methylated amorphous SiO$_2$ as a model for SiOCH, with 2.8 Si–CH$_3$ nm⁻² and 1.4 OH nm⁻², (benzene)(1,3-cyclohexadiene)ruthenium adsorbed on a full inhibitor layer of acetic acid (bound by AcOH + OH* → C2H3O2* + H2O; 0.7 per nm²), 1.45 nm² surface unit cell by r²SCAN+rVV10 (remark: not checked against measurements; one patch of a glass that a learned potential made; the slab may have a lower form) -> molecular adsorption energy (negative if bound) -0.60 eV
aqueous equilibrium C6H22N4⁴⁺ ⇌ C6H21N4³⁺ + H⁺, ligand, in any protonation state: triethylenetetramine by r²SCAN-D4/SMD//B3LYP-D4 with 12 explicit outer waters (remark: the method's mean absolute error on like measurements is 2.0 log units) -> pKa at 25 °C 3.1
wz-Al$_{0.83}$Sc$_{0.17}$N containing compensating V$_{cation}$ (4.17% of cation sites) and V_N (4.17% of N sites), fully relaxed, one Al$_{38}$Sc$_8$N$_{46}$ SQS, lowest unconstrained polarization switching pathway found for 48 f.u. by r²SCAN+rVV10 -> volume per cation site (at the transition state) 22.28 Å³, c/a ratio (at the transition state) 1.558, calculated band gap (at the transition state) 2.1 eV
perovskite SrTiO$_3$ with 4 Sr replaced by Ca in a supercell of 8 formula units, coherent (110) epilayer on SrRuO$_3$, single SQS cell with P1 symmetry by r²SCAN+rVV10 (remark: not checked against measurements; functionals give different space groups; for one orientation of the dopants) -> mean bond length of Sr 2.692 Å, shortest bond of Sr 2.475 Å, effective coordination number of Sr 10.3, largest displacement of Sr from its ideal site 0.18 Å, mean bond length of Ca 2.526 Å, shortest bond of Ca 2.380 Å
the gas-phase dissociative electron attachment e⁻ + GeEt → Ge + C2H5⁻ by CCSD(T)//ωB97X-D3(BJ) (remark: not checked against measurements; an atom's spin-orbit lowering may be too small) -> thermochemical threshold energy at 0 K 2.64 eV
gaseous Al2Cl6, name: aluminium trichloride dimer by ωB97M-V//ωB97X-D3(BJ) (remark: not checked against measurements; unsure, as CCSD(T) disagrees) -> anion vertical detachment energy (the anion is rearranged) 4.62 eV
Pt(111)/wz-Al$_{0.67}$Sc$_{0.33}$N(0001)/Pt(111) heterostructure under short-circuit conditions, 8 cation planes thick, ordered alloy with zigzag chains of the rarer cation, fcc Pt strained to fit the film, abrupt single-domain model, with 2/3 N added for each outermost cation at its top interface, polarized away from the top interface by r²SCAN+rVV10 (remark: not checked against measurements; an electrode reconstructed; includes any change in the interface's reconstruction) -> energy change from the stoichiometric interface (relative to N2 at 0 K, uncorrected) 1.16 eV per N added
gas-phase negative ion formation via e⁻ + RhH(CO) → Rh(CO) + H⁻ by r²SCAN-D4//ωB97X-D3(BJ) (remark: not checked against measurements) -> thermochemical threshold energy at 0 K 2.24 eV
ZB InP, antisite P on the In sublattice (P$_\text{In}$), charge +2, Td symmetry, local vibrational mode: the 2nd highest of 2 found about its light atoms, mostly of atoms other than the defect's P, 3-fold degenerate, in a phonon gap by PBEsol at r²SCAN's lattice (remark: its lab check passed, but had no case like this; further local modes may be missing) -> harmonic wavenumber (64-site cell, one k-point) 250 cm-1
Zr substituting for Hf at the 180° domain wall on (010) in ferroelectric orthorhombic (Pca2_1) HfO$_2$, with the tetragonal pattern kept and the polar layers in register, at +1% biaxial strain across the polar axis, charge 0, defect at (0, 0, 0) of the non-polar parent's cell, one defect per 53 Å² of wall by HSE06 on r²SCAN+rVV10 geometries (remark: not checked against measurements) -> binding energy to the wall (positive if they attract) 0.018 eV, size of its energy difference between the two domains 0.001 eV
wurtzite GaN (space group P63mc), Cu on Ga's site, charge 0, spin 1, about Cs symmetry, nucleus: Ga with 4 N at 1.91 to 1.95 Å, 3.22 Å from the atom with the most spin, mean of 2 alike by DD-PBE0 on HSE06 geometries (remark: the isotropic part lacks core polarization) -> isotropic ⁶⁹Ga hyperfine coupling a -9.41 MHz, axial ⁶⁹Ga hyperfine coupling b (A∥ = a + 2b) 0.67 MHz
MIM structure with a monoclinic HfO$_2$(010) dielectric, TiN(001) electrodes and 7.5 × 10¹⁴ cm⁻² of excess O, O atom (bonded to 4 Hf at 2.06 to 2.81 Å; 4.6 Å into the monoclinic HfO2(010) from the electrode's outer plane) in a stack by LAK ΔSCF on r²SCAN geometries (remark: atoms' shifts narrowly missed their lab check; one small model of the interface; the oxide's binding energies are probably too high) -> core-level O 1s binding energy (from the Fermi level, calibrated to one measured line) 530.60 eV